| Crystal | Space group | Method | Θ_D (elastic) [K] |
|---|---|---|---|
| BeCaAsH | No. 156 | PBEsol | 528.7 |
| ZnRh2Si | No. 123 | PBEsol | 400.3 |
| BiBa2I | No. 166 | SG4 | 133.6 |
| ZnCoRuTa | No. 216 | PBEsol | 396.2 |
| GaPt2Sc | No. 123 | PBEsol | 262.2 |
| Zn3Cd3MgS7 | No. 160 | PBEsol | 275.3 |
| LiAgNaSb | No. 186 | vdW-DF-cx | 238.6 |
| Cd2CaSb2 | No. 12 | PET-OMAD-S (machine-learned potential) | 190.9 |